DFT results

crystal & symmetry & system & method & substitution energy E_sub [eV] \\
\hline
Cs2NbOCl5 & I4mm & Br substituting for Cl (site 1 of 2), 1 in 20 & SevenNet-0 (machine-learned potential) & 0.3 \\